Simulation summary

According to one-shot HSE06 on r²SCAN+rVV10 orbitals and geometries, an unsupported ($\bar{1}$11) nanosheet comprising 6 cationic layers of m-ZrO$_2$ (P21/c) (Zr-site Nd doping in the outermost metal layer, 2 Nd and 1 vacant O site per 44 Å² of film, uncapped) (remark: not checked against measurements) has an E$_{sol}$(Nd), hexagonal Nd$_2$O$_3$ consumed, monoclinic ZrO$_2$ released of -0.526 eV per Nd.